compound  space group  system  functional  remark  result
bare Cu(111) versus methylated amorphous SiO2 (a model of SiOCH), with 2.8 Si-CH3 and 1.4 OH per nm²  -  initial uptake of bis(diethylamino)silane after the inhibitor (dimethylamino)trimethylsilane (100 Pa; a layer with a one-molecule gap in each cell wherever it stays, which leaves SiOCH with none), precursor at 10 Pa  transition-state theory on optB88-vdW//r2SCAN+rVV10 (no better than guessing on published processes)  r2SCAN+rVV10 missed its lab check on sticking probabilities; first steps on ideal surfaces, not a film's selectivity; one patch of a glass that a learned potential made; the slab may have a lower form; this approach missed its lab check on selectivity; uptake on Cu(111) may be too high; uptake on SiOCH may be too high  log10 of the relative uptake rate on Cu(111) versus SiOCH at 150 °C 0.0; log10 of the relative uptake rate on Cu(111) versus SiOCH at 250 °C 0.5; log10 of the relative uptake rate on Cu(111) versus SiOCH at 350 °C 1.5
OH-terminated m-HfO2(-111) (terminal OH: 2.3 nm⁻², bridging OH: 2.3 nm⁻²)  -  O atom (bonded to H and C; donating an H bond to O) of intact adsorbed HCOOH, surface concentration Γ = 0.76 nm⁻²  PBEsol ΔSCF on r2SCAN+rVV10 geometries  not checked against measurements; at best metastable, as a reacted form is lower  O 1s core-level shift with respect to the O atom bound to H and C in gaseous HCOOH -1.86 eV
intermetallic BaBi3  #221  after r2SCAN structural relaxation  r2SCAN + Boltzmann transport with a constant relaxation time  this method missed its lab check on Hall coefficients for a constant mean free path; without dispersion, so weakly bound layers or chains may lie too far apart; the lattice has imaginary phonons at 295 K in one or more functionals  ordinary low-field Hall coefficient RH at 295 K (negative for electrons) 1.31 ×10⁻¹⁰ m³/C
TiCl4 adsorbed on fluorinated wurtzite ZnO(10-10), with 11.9 F per nm²  -  coverage 0.75 per nm², reacted: split into TiCl3 (on F, O and Zn) and Cl (on Zn), 1 Ti-Cl bond opened  rev-vdW-DF2//r2SCAN+rVV10  not checked against measurements; the surface is metastable, as it has a lower form; other products may be lower  ΔE_ads, reactive, from the gas phase (exothermic < 0) -1.39 eV
SiHBr3 adsorbed on Mo(110)  -  -  rev-vdW-DF2  this method missed its lab check on binding energies; some starts fell apart, so it may be short-lived  G_ads (harmonic), 10 Pa, 200 °C 0.23 eV; G_ads (harmonic), 10 Pa, 300 °C 0.48 eV; G_ads (harmonic), 10 Pa, 400 °C 0.72 eV
bare Ir(111)  -  Pt atom (in C9H15Pt; bonded to 8 C) of the adsorbed product of the step Pt(MeCp)Me3 → C9H15Pt* + H* (Pt(MeCp)Me3 dissociates at a C-H bond of the ring's methyl), coverage 0.98 per nm²  r2SCAN ΔSCF on r2SCAN+rVV10 geometries  its lab check passed, but had no case like this; its calibration, in a metal, may not carry over; the product may have lower forms; a charge-transfer final state, so the main line may lie higher; less sure for a transition metal in a compound  Fermi-referenced Pt 4f7/2 XPS binding energy calibrated to a single measured peak 73.36 eV
β-Si3N4(0001) surface with OH and NH densities of 6.0 and 6.0 nm⁻², respectively  -  tricarbonyl(trimethylenemethane)ruthenium adsorbed on a full inhibitor layer of bis(dimethylamino)dimethylsilane (bound by SiMe2(NMe2)2 + H* → SiC4H12N* + C2H7N; 2.0 per nm²), less one molecule per cell,, 1.50 nm² surface unit cell, gas-phase pressure of 10 Pa  transition-state theory on HSE06-D3(BJ)//r2SCAN+rVV10  not checked against measurements; the slab has a lower form; with estimated vibrations  common logarithm of the fraction of sites occupied by the intact molecule at equilibrium at 250 °C, disregarding reactions -6.8
calcium aluminum germanide (CaAl2Ge2)  #164  after r2SCAN structural relaxation  PBEsol + Boltzmann transport with a constant mean free path  the same calculation in r2SCAN missed its lab check; the mean Hall coefficient's sign depends on the scattering that is assumed; so anisotropic that a polycrystal's value can lie far from the mean  ordinary Hall coefficient for B ∥ a and ωcτ ≪ 1 at 295 K (RH < 0 for electrons) 8.61 ×10⁻¹⁰ m³/C; initial slope dρ_H/dB of the ordinary Hall resistivity at 295 K for B ∥ c (negative if electron-like) -18.8 ×10⁻¹⁰ m³/C; direction-averaged ordinary low-field Hall coefficient RH at 295 K (negative for electrons) -0.512 ×10⁻¹⁰ m³/C
Cu2O(100) with 5.6 bridging OH per nm² (a model of copper's native oxide)  -  bis(ethylcyclopentadienyl)ruthenium adsorbed, 1.43 nm² cell  transition-state theory on optB88-vdW//r2SCAN+rVV10  not checked against measurements  activation energy for molecular desorption from the Arrhenius equation at 250 °C 1.06 eV; log10[k_des,mol (s⁻¹)] at 150 °C 5.0; log10[k_des,mol (s⁻¹)] at 250 °C 7.4; log10[k_des,mol (s⁻¹)] at 350 °C 9.1; log10[k_des,mol (s⁻¹)] at 450 °C 10.2
reaction Al(N(CH3)2)2(Cp)* → Al(N(CH3)2)2* + (Cp)* on Al-terminated Al3Ta(110)  -  -  RPBE//rev-vdW-DF2  the barrier may be too low, as DFT didn't follow the whole path  energy barrier for the surface reaction from the adsorbed initial state 0.98 eV; apparent activation barrier, referenced to the gas-phase reactant -0.05 eV
bixbyite In2O3  #206  substitutional Fe on the In site, charge +1, spin 2, on the In site with 6 O at a mean 2.19 Å, about C2 symmetry, nucleus: In with 6 O at 2.12 to 2.39 Å, 3.85 Å from the atom with the most spin, mean of 2 alike  DD-PBE0 on HSE06 geometries  the isotropic part lacks core polarization  isotropic hyperfine coupling constant a_iso for ¹¹⁵In 6.23 MHz; axial component of the ¹¹⁵In hyperfine tensor, (A∥ − a_iso)/2 0.68 MHz
aqueous PO(OH)2-OPO(OH)2 + HF2⁻ reaction (P–O cleavage, cluster model of phosphosilicate glass)  -  3 additional explicit H₂O, etchant at 1 mol L⁻¹, associative reaction path  LC-ωPBE-D3(BJ)/SMD//B3LYP-D4  this method missed its lab check  Gibbs free energy of the reactant complex relative to the separated reactants at 25 °C -50.0 kJ/mol; ΔG_TS1 referenced to the separate reactants (P–F bond making and H transfer, T = 25 °C) 39.5 kJ/mol; ΔG of the first intermediate (adduct) vs. separated reactants at 25 °C 19.7 kJ/mol; free energy of intermediate 2 (an adduct) with respect to the isolated reactants at 25 °C -7.3 kJ/mol; ΔG of TS3 vs. separated reactants (P-O bond breaking, 3 H transfers, 25 °C) 6.3 kJ/mol; free energy of the product complex with respect to the isolated reactants at 25 °C -73.4 kJ/mol
amorphous indium zinc oxide with an atomic In:Zn ratio of 1:2  -  O atom (bonded to 2 In and 2 Zn; 2.58 Å from the defect) at interstitial H (charge -1; as H on metal; nearest metals Zn at 1.6 Å, In at 2.0 Å, Zn at 2.3 Å, Zn at 2.8 Å and In at 3.3 Å)  DFT (r2SCAN)  not checked against measurements; a learned potential made the glass; usually not the lowest form at this charge; without the cell's charged background, about 0.2 eV higher per unit of positive charge; with the core hole its sign may differ  initial-state O 1s binding energy relative to the average for oxygen in the defect-free film -0.39 eV; initial-state O 1s core-level binding energy shift relative to the same atom in the defect-free structure -0.51 eV
a-InGaZnO (In:Ga:Zn = 4:2:3)  -  O atom (bonded to 3 In and 1 Ga; 3.83 Å from the defect) at an O vacancy holding two H (charge +2; as one H on metal and a hydroxyl; the missing O was bonded to 4 In; nearest metals In at 2.1 Å, In at 2.3 Å, In at 2.6 Å, In at 2.6 Å and In at 3.3 Å)  LAK on r2SCAN geometries  such values missed their lab check; a learned potential made the glass  electric quadrupole coupling constant C_Q of the O-17 nucleus -2.36 MHz
F_O in amorphous In-Ga-Zn-O (In:Ga:Zn = 1:3:2)  -  parent site O, CN = 3: Ga (1.84 Å), Zn (1.89 Å), In (2.16 Å)  DFT (r2SCAN)  a learned potential made the glass; not checked against measurements; one site in one model; may include the glass's own relaxation; the ion has left its site, so it's more like an interstitial near a neutral vacancy  (+1/-1) charge transition level below the CBM -0.50 eV
gaseous AsHF⁻  -  singlet, anion of: fluorohydridoarsenic  ωB97X-D3(BJ)  -  Hirshfeld charge on As -0.55 e; Hirshfeld charge on H -0.11 e; Hirshfeld charge on F -0.34 e
intermediate in the aqueous oxidation of the Si-Si bond of Si(SiH3)2(OH)-SiH3 (a cluster model of silicon) by H2O2  -  2 further explicit waters, etchant at 1 mol/L, multistep oxidation; at this point: adduct  B3LYP-D4/C-PCM  -  d(Si–Si) for the bond to the leaving group 2.368 angstrom
Sr3Ti2O7 in the Ruddlesden-Popper structure with 2 substitutional Ca on the Sr sublattice per 2-formula-unit cell  -  lowest arrangement found, stress-free, space group Cc, the ideal Ruddlesden-Popper cell's axes a ≤ b, single domain at 0 K and fixed strain  r2SCAN+rVV10 with PBEsol's Born charges and ε∞  this method missed its lab check; the cell is polar, so this may be a frozen ferroelectric's response  relative permittivity εr in the b direction from the D–E chord between ±1 MV/cm 90.3; induced polarisation along the b axis at 1 MV/cm, in the stiffer sense 6.57 μC/cm²; Wst (1 MV/cm, E ∥ b, stiffer sense) 3.11 J/cm³; induced polarization ΔP at E = 1 MV/cm in the more polarizable sense of b 9.24 μC/cm²; stored energy density at 1 MV/cm along the b axis for the softer field polarity 4.97 J/cm³
OH-terminated α-cristobalite SiO2(101) bearing 4.9 single Si–OH groups per square nanometer  -  Mg atom (in C5H5Mg; bonded to 5 C, and to 2 O of the surface) of the adsorbed product of the step O-H* + MgCp2 → O-Mg(C5H5)* + CpH, surface concentration Γ = 0.61 nm⁻²  r2SCAN ΔSCF on r2SCAN+rVV10 geometries  its lab check passed, but had no case like this; its calibration, in a metal, may not carry over; the product may have lower forms  Mg 2p3/2 XPS binding energy referred to the vacuum level of the surface before adsorption and calibrated to a single measured peak 56.48 eV
gas-phase ion-pair formation e⁻ + NiCpF → NiCp⁺ + F⁻ + e⁻  -  -  PBE0-D3(BJ)//ωB97X-D3(BJ)  not checked against measurements  thermodynamic threshold (T = 0 K) 8.71 eV
intermetallic Os2Al3  #139  randomly placed Os atoms on Al sites, 6.0 per 100 lattice sites, i.e. 10% of the Al sublattice, ferromagnetic initialization  DFT (PBEsol)  -  crystal density 12.3 g cm⁻³; relative volume difference from the pristine crystal with the same number of sites (uncertain by 0.5 percentage points or more) 0.6 %
gaseous Mg(SiH3)Cl  -  name: chloro(silyl)magnesium  ωB97X-D3(BJ)  -  Mg–Si distance 2.536 angstrom; Mg–Cl distance 2.187 angstrom; angle Cl-Mg-Si 180 °
Si(100)-(2×1), with one NH2 and one H on each dimer, and every NH2 on the same side of the row  -  band of the rock of NH2 bonded to Si (4 modes per cell) at the reacting site before the step N-H* + HfCl4 → N-HfCl3* + HCl, 1.2 nm² cell  r2SCAN+rVV10  not checked against measurements; this method's intensities are noisy on Si and Ge, and weak ones by twofold or more  out-of-plane IR intensity per cell 0.7 km/mol
single interstitial Ru atom in a-Si2N2O  -  q = 0, mean over supercells  r2SCAN+rVV10 on r2SCAN geometries  not checked against measurements; a learned potential made the glass; the guest binds to a flaw of the glass in some cells  Em for migration 10 Å away from the lowest-energy site 3.01 eV